Within r2SCAN+rVV10, the etch step (*Si)GeF3 + F(g) → *Si• + GeF4(g) (F• breaking the last Ge-Si back bond, from the Ge side) on Si(111) covered by 1 ML H (one per top Si atom) (surface area of 1.15 nm² per cell) is found to have a zero-point correction to the reaction energy (from the separated reactants to the separated products) of 0.05 eV.